Simulation summary

r2SCAN meta-GGA gives monoclinic yttrium diselenide in C2/m a volume of 26.6 Å³/atom.

r2SCAN meta-GGA predicts that InGa3As2Sb2 in R3m (-1.5% biaxial strain in the (11-20) plane) has a volume of 26.7 Å³/atom.